Calculated properties

Within PET-OMat-S (machine-learned potential), MgAgAlTe3 in Cm is found to have a volume of 32.6 Å³ per atom.
Co$_{2}$Ni$_{2}$AsP in Imma, no. 74 was studied in HSE03, where its volume equals 11.4 Å³ per atom.
In$_{2}$SeBr$_{2}$Cl$_{2}$ in Fmmm, no. 69 was studied in PBEsol, where its volume equals 30.8 Å³ per atom.
Within r2SCAN+D3(BJ), SrCdCu$_{4}$O$_{6}$ in Pmm2, no. 25 (+3.6% (001) biaxial strain) is found to have a volume of 12.7 Å³ per atom.